the tetragonal Mg3Au2In (1 0 1) surface in P4/mmm (t_film = 9.5 Å) was studied in r2SCAN meta-GGA (remark: doubtful), where its density of states within about 0.2 eV of the Fermi level equals 0.310 states/eV per atom.
tetragonal RuRh3 in I4/mmm was studied in r2SCAN meta-GGA, where its density of states within about 0.2 eV of the Fermi level equals 1.191 states/eV per atom and its mean Fermi velocity equals 5.026 10⁵ m/s.
the cubic CaLaPdAu (1 1 0) surface in F-43m (t_film = 10.2 Å) was studied in DFT (PBEsol), where its density of states within about 0.2 eV of the Fermi level equals 0.809 states/eV per atom.
Within HISS, the cubic Al5Se8 (0 0 1) surface in F-43m (t_film = 15.6 Å) is found to have a density of states within about 0.2 eV of the Fermi level of 0.244 states/eV per atom.
Within optB86b-vdW, TiVN in P3m1 is found to have a density of states within about 0.2 eV of the Fermi level of 0.423 states/eV per atom and a mean Fermi velocity of 2.177 10⁵ m/s.
the tetragonal Nb2MoZn (1 1 0) surface in P4/mmm (t_film = 4.6 Å) was studied in r²SCAN+SOC, where its density of states within about 0.2 eV of the Fermi level equals 1.367 states/eV per atom.
RuIr2Co2 in P-3m1 was studied in mBEEF, where its density of states within about 0.2 eV of the Fermi level equals 0.849 states/eV per atom, its spin polarisation near the Fermi level equals -9.58 % and its largest spin moment on one atom equals 1.943 μB.
The (001) surface of Mg5In6Al in Immm (20.4 Å film) was studied in HSE06 hybrid DFT, where its density of states within about 0.2 eV of the Fermi level equals 0.359 states/eV per atom.
the orthorhombic AuCu4 (0 1 0) surface in Immm (t_film = 5.3 Å) was studied in BEEF-vdW, where its density of states within about 0.2 eV of the Fermi level equals 0.295 states/eV per atom.
Within r2SCAN meta-GGA, a thin (110)-oriented layer of ScPd (ca. 9 Å thick, outermost scandium exchanged for hafnium) is found to have a density of states within about 0.2 eV of the Fermi level of 0.852 states/eV per atom.
Within vdW-DF3-opt1, the hexagonal CaLaPd4Ge2 (11-20) surface in P-6m2 (t_film = 10.9 Å) is found to have a density of states within about 0.2 eV of the Fermi level of 0.664 states/eV per atom.
Within DFT (PBEsol), the tetragonal GaBi2 (1 1 0) surface in I4/mmm (t_film = 13.2 Å) is found to have a density of states within about 0.2 eV of the Fermi level of 0.542 states/eV per atom.
Within DFT (PBEsol), the (001) surface of Mo3Pd2N in P4132 (6.8 Å film) is found to have a density of states within about 0.2 eV of the Fermi level of 0.832 states/eV per atom.
Within HISS, the (110) surface of Hf3MoRu2 in P4/mmm (11.4 Å film) is found to have a density of states within about 0.2 eV of the Fermi level of 0.583 states/eV per atom.
half-Heusler HoPdBi was studied in PBEsol+SOC, where its density of states within about 0.2 eV of the Fermi level equals 1.288 states/eV per atom, its largest spin moment on one atom equals 3.491 μB and its largest orbital moment on one atom, in size equals 3.764 μB.
An isolated sheet of tetragonal Hf3Te2 in I4/mmm (2-layer-thick film) was studied in rVV10, where its density of states within about 0.2 eV of the Fermi level equals 0.544 states/eV per atom.
the tetragonal W2MoGe2Si4 (1 1 0) surface in I4mm (t_film = 6.9 Å) was studied in HSE06 hybrid DFT, where its density of states within about 0.2 eV of the Fermi level equals 0.550 states/eV per atom.
Within DFT (PBEsol), the (010) surface of CaIr2B2 in Fddd (9.2 Å film) is found to have a density of states within about 0.2 eV of the Fermi level of 0.404 states/eV per atom.
Within r²SCAN+rVV10, the orthorhombic Yb3Co (1 0 0) surface in Pnma (t_film = 7.1 Å) is found to have a density of states within about 0.2 eV of the Fermi level of 8.061 states/eV per atom.
The (110) surface of Au2CuSn4 in C2/m (11.6 Å film) was studied in DFT (PBEsol), where its density of states within about 0.2 eV of the Fermi level equals 0.419 states/eV per atom.
Within DFT (PBEsol), a thin (100)-oriented layer of CuNiO2 (roughly 7 angstroms thick, using the ordered phase's crystallographic axes, outermost copper atoms replaced by silver) is found to have a density of states within about 0.2 eV of the Fermi level of 0.607 states/eV per atom and a largest spin moment on one atom of 0.483 μB.
the orthorhombic SrPtIn (0 1 0) surface in Pnma (t_film = 6.8 Å) was studied in TM, where its density of states within about 0.2 eV of the Fermi level equals 0.520 states/eV per atom.
Within r²SCAN+SOC, the (001) surface of Pt6Cu5Sb in Immm (11.9 Å film) is found to have a density of states within about 0.2 eV of the Fermi level of 0.451 states/eV per atom.
the tetragonal Ti2Cr (1 0 1) surface in I4/mmm (t_film = 11.6 Å) was studied in r2SCAN meta-GGA, where its density of states within about 0.2 eV of the Fermi level equals 1.492 states/eV per atom.
Within r²SCAN+rVV10, the monoclinic Sc6AsS5 (0 1 0) surface in C2/m (t_film = 5.5 Å) is found to have a density of states within about 0.2 eV of the Fermi level of 0.477 states/eV per atom.
Within optPBE-vdW, the cubic MnAu2Zn (1 1 0) surface in Fm-3m (t_film = 6.6 Å) is found to have a density of states within about 0.2 eV of the Fermi level of 0.463 states/eV per atom, a spin polarisation near the Fermi level of -26.24 % and a largest spin moment on one atom of 4.051 μB.
The (111) surface of Cs2WBr6 in Fm-3m (12.2 Å film) was studied in rVV10, where its density of states within about 0.2 eV of the Fermi level equals 1.407 states/eV per atom.
Within HSE06 hybrid DFT, the (100) surface of Pd8AuZn2 in C2/m (13.1 Å film) is found to have a density of states within about 0.2 eV of the Fermi level of 0.504 states/eV per atom.
the rhombohedral PdAu12In6 (0001) surface in R-3 (t_film = 8.0 Å) was studied in HSE06 hybrid DFT (remark: doubtful), where its density of states within about 0.2 eV of the Fermi level equals 0.235 states/eV per atom.
the tetragonal Ba4CuZn (1 0 1) surface in P4/mmm (t_film = 11.5 Å) was studied in r2SCAN meta-GGA, where its density of states within about 0.2 eV of the Fermi level equals 0.988 states/eV per atom.
Within r2SCAN meta-GGA, the (311) surface of fluorite-type PtAl2 in Fm-3m (3.6 Å film) is found to have a density of states within about 0.2 eV of the Fermi level of 0.645 states/eV per atom.
the tetragonal Ti3MoCo2 (1 0 1) surface in P4/mmm (t_film = 11.4 Å) was studied in r2SCAN meta-GGA, where its density of states within about 0.2 eV of the Fermi level equals 0.982 states/eV per atom.